Computed values

Formula & Symmetry & Functional & Remark & Heat of formation [eV/atom] \\
\hline
orthorhombic ordered Ba$_{1.5}$Ca$_{0.5}$BeN$_{2}$ & Amm2 & r2SCAN & - & -0.86 \\
Cu2GaBTe2Se2 & C2 & SCAN & doubtful: it includes the strain energy of another functional's geometry & -0.18 \\
tetragonal ordered In$_{0.375}$Ga$_{0.625}$Sb & I$\bar{4}$m2 & HSE06 & - & -0.23 \\
tetragonal Hf$_{2}$PdCu$_{2}$ & I4/mmm & SevenNet-l3i5 (machine-learned potential) & - & -0.39 \\
trigonal Ru$_{3}$Rh$_{2}$Ag & P3m1 & WC & doubtful: it includes the strain energy of another functional's geometry & 0.16 \\
tetragonal BaCa$_{2}$Ag & P4/mmm & LDA & - & -0.12 \\
monoclinic BeCu$_{2}$GeSeS$_{3}$ & Cm & SOGGA & - & -0.46 \\
tetragonal ZrTaV$_{2}$Ge$_{2}$ & P4mm & PET-OMat-S (machine-learned potential) & - & -0.53 \\
tetragonal TaFePtPd & I$\bar{4}$m2 & mBEEF & - & -0.45 \\
trigonal SrHfP$_{2}$O$_{8}$ & P$\bar{3}$ & PBEsol & - & -2.89 \\
orthorhombic Mo$_{5}$RuCuAl & Pmm2 & PET-OMat-S (machine-learned potential) & - & -0.02 \\
Nb$_{2}$GaC MAX phase & - & HSE06 & doubtful: it includes the strain energy of another functional's geometry & -0.68 \\
trigonal Al$_{4}$N$_{3}$P & P3m1 & LDA & - & -1.25 \\
trigonal CaLa$_{2}$Se$_{3}$ & P$\bar{3}$m1 & r²SCAN+SOC & - & -2.26 \\
triclinic ordered Sn$_{0.5}$Si$_{0.25}$Ge$_{0.25}$Se$_{2}$ & P$\bar{1}$ & rVV10 & doubtful: it relaxed to a cell whose proportions differ from the given one's by over 8% & -0.20 \\
tetragonal ordered MgSe$_{0.5}$Te$_{0.5}$ & P4/mmm & MACE-MPA-0 (machine-learned potential) & - & -0.99 \\